DFT results

Rb3Mn4CuP4 [I4/mmm] | r2SCAN meta-GGA | total magnetic moment per atom 0.00 Bohr magnetons per atom
TlVBr3 [P63/mmc] | r2SCAN+rVV10 | total magnetic moment per atom 0.00 Bohr magnetons per atom
BaSnN2 [I-42d] | r2SCAN meta-GGA | total magnetic moment per atom 0.00 Bohr magnetons per atom
RbWF4 [P4/mbm] | r2SCAN meta-GGA | total magnetic moment per atom 0.00 Bohr magnetons per atom